Calculated properties

- fluorinated (-111) surface of monoclinic HfO2 with 18.3 F atoms per nm², I atom (bonded to Hf; one of 3 alike) of intact adsorbed HfI4, adsorbed at a surface density of 0.76 × 10¹⁴ per cm²: r2SCAN on r2SCAN+rVV10 geometries (remark: the surface is metastable, as it has a lower form; at best metastable, as a reacted form is lower; a bond of the surface opens) Bader charge of I (ground state) -0.47 e, Bader charge of I (with the core hole, counting its charge) 0.16 e, adsorbate's gain of Bader electrons with the core hole (which overstates the charge transfer) 0.14, range of the initial-state I 3d5/2 shifts over the like atoms (highest less lowest) 0.06 eV
- AlN(10-10) with 1 ML NH2 atop surface Al and 1 ML H atop surface N (one per site), band of the symmetric Si-C stretch of CH3 bonded to Si (the higher in wavenumber of 2 such; one mode per cell) at the reacting site after the step N-H* + SiMe3(NMe2) → N-SiMe3* + HNMe2, computational cell 0.9 nm² in area: r2SCAN+rVV10 (remark: not checked against measurements; the product may have lower forms; less sure, as it couples to atoms that were held) infrared intensity (per cell, field normal to the surface) 0.3 km/mol
- beta-SiC, Au on the Si site, 3C polytype, charge 0, spin 3/2, about Td symmetry, nucleus: Si with 4 C at 1.85 to 1.89 Å, 3.12 Å from the atom with the most spin, mean of 12 alike: DFT-HSE06 net spin on the atom (in its Voronoi cell) 0.017 electrons, net s spin on the atom (in its PAW sphere) -0.001 electrons, net p spin on the atom (in its PAW sphere) -0.003 electrons, net d spin on the atom (in its PAW sphere) 0.010 electrons
- clean (111) surface of iridium, surface Ir atom (bonded to 9 Ir, and to P of the adsorbate; 0.2 Å above the adsorbate-free surface's top heavy atom) beside intact adsorbed PCl3, adsorbed at a surface density of 0.98 × 10¹⁴ per cm²: r2SCAN on r2SCAN+rVV10 geometries (remark: at best metastable, as a reacted form is lower) Bader charge of Ir (ground state) -0.18 e, Bader charge of Ir (with the core hole, counting its charge) -0.32 e
- C-type Y2O3, Cu on the Y site, q = +1, S = 1/2, 6-fold coordinated Y site with a mean O–Y distance of 2.28 Å, approximate C1 symmetry: PBEsol on HSE06 geometries net spin on all the Cu atoms 0.01 electrons, net spin on all the O atoms 1.01 electrons, net spin on all the Y atoms -0.02 electrons
- interstitial H near the interface of Al2O3 on 4H-SiC(0001), 2.4 Å into the amorphous Al2O3 from interface 2, the C face, (000-1), of 4H-SiC against Al2O3, bonded to 1 O at charge +1, bonded to 2 Al at charge -1, Fermi level at the VBM of 4H-SiC, against H2 molecules: DFT-r2SCAN (remark: one site in one model; the H stays a proton, with its electrons on the stack's own atoms; not checked against measurements) formation energy (charge 0) 2.55 eV
- amorphous Ga-Zn-O with Ga:Zn = 1:1, Ga atom (with a share of the trapped electrons; neighbours O at 1.87, 1.93 and 1.95 Å; nearest metal Ga at 2.49 Å; 1.63 Å from the defect) at an O vacancy (charge 0; the missing O was bonded to 2 Ga and 2 Zn; nearest metals Ga at 1.2 Å, Ga at 1.6 Å, Zn at 2.4 Å, Zn at 2.4 Å and Zn at 3.4 Å): HSE06 on r2SCAN geometries (remark: such values missed their lab check; a learned potential made the glass) quadrupole coupling C_Q of ⁷¹Ga -19.3 MHz, field-gradient asymmetry η 0.43
- MoSi2 (molybdenum silicide) (#139), free-standing (101) slab, 1.19 nm thick,, 12-atomic-layer slab, Si-terminated on both sides, unrelaxed spacing of 0.99 Å to the subsurface Mo layer, ordered F adlayer of 7.4 atoms/nm² on the top surface: DFT-r2SCAN density of states at the Fermi level (per atom of the conductor) 0.246 states/(eV atom)
- 2×1-reconstructed Si(100) slab with both atoms of every dimer singly Cl-terminated, O atom (in C4H12O4Ti; bonded to C and Ti, and to Si of the surface) of reacted Ti(OMe)4 (turned into C4H12ClO4Ti (with Cl from the slab, on Si)), adsorbed at a surface density of 0.85 × 10¹⁴ per cm²: HSE06 ΔSCF on r2SCAN+rVV10 geometries (remark: not checked against measurements; other products may be lower) core-level O 1s binding-energy shift (relative to O bonded to C and Ti in gaseous Ti(OMe)4) 0.91 eV
- unterminated rutile SnO2(110), recoil ejection of O from the surface, 1.29 nm² cell at 0 K, topmost O with 2 O-Sn bonds to the surface, kick at 50° from the outward normal and a random open azimuth: DFT-r2SCAN mean length of its O-Sn bonds to the surface (before the kick) 1.98 Å, Bader charge of the kicked O (before the kick) -1.19 e, mean Bader charge of the Sn bonded to it (before the kick) 2.51 e
- amorphous In-Ga-O with In:Ga = 1:1, In atom (with a share of the trapped electrons; neighbours O at 2.09, 2.14 and 2.15 Å; nearest metal Ga at 2.60 Å; 1.66 Å from the defect) at an O vacancy with one H 2.1 Å away (charge -1; as H on metal; the missing O was bonded to 3 Ga; the metals nearest to the vacant site are Ga at 1.7 Å, In at 1.7 Å, Ga at 2.7 Å, Ga at 3.3 Å and Ga at 3.4 Å): r2SCAN ΔSCF (remark: not checked against measurements; a learned potential made the glass; metals trap two of the electrons, and in HSE06 such forms are almost never as stable as charge +1; includes a lasting rearrangement of the glass; without the cell's charged background, about 0.2 eV higher per unit of positive charge) core-level In 3d binding-energy shift (relative to its element's mean in the defect-free film) 0.20 eV
- Aurivillius-phase SrBi2Ta2O9 (Cmc21), Ca on Bi's site, with the pure elements as reservoirs: r2SCAN with HSE06 band edges (remark: not checked against measurements) formation energy with Fermi level in mid gap -3.51 eV, most stable charge with Fermi level in mid gap -1 e
- a bilayer of WSSe (Se-W-S from the bottom) on WSSe (S-W-Se from the bottom) in AbA AbA stacking, at +4% biaxial strain, sites lettered from the bottom, anions in capitals: rev-vdW-DF2 (remark: not checked against measurements; sensitive to the choice of valence shells) energy relative to AbA BcB stacking 76.42 meV per unit cell, interlayer spacing between the facing atomic planes 3.809 Å
- surface reaction SiH4* → SiH3* + H* over CoSi(100) (Co/Si termination) at an iPr-amd coverage of 1.3 per nm², 1.56 nm² cell, iPr-amd: N,N'-diisopropylacetamidinate: harmonic transition-state theory on RPBE//rev-vdW-DF2 (remark: the saddle has no imaginary mode on a rigid slab; the saddle is mainly another motion than the bond's breaking) log10 of the backward rate constant in s⁻¹ (300 °C, per site at unit coverages) 8.4, log10 of the reaction probability per collision from the gas (300 °C, if the layer doesn't block it) -1.3
- F diffusion toward the bulk at the Cu(111) surface, 5.9 F/nm² (3/cell), weakest-bound adatom, surface → subsurface (≤ 2.15 Å deep), most stable site of each, rest on the surface: BEEF-vdW on rescaled rev-vdW-DF2 geometries (remark: not checked against measurements; a lower route may have been missed; the saddle leads to a state with another adatom moved) overall barrier (without zero-point energy) 2.07 eV
- gas-phase oxidative addition of SiH2Cl2 to RhH(PF3)3 to form RhH(SiH2Cl)Cl(PF3)3: r2SCAN-D4//ωB97X-D3(BJ) (remark: the same calculation in ωB97M-V missed its lab check on transition metals' reaction enthalpies; the path may end in a higher isomer of the product) reaction enthalpy at 298 K -32.5 kJ/mol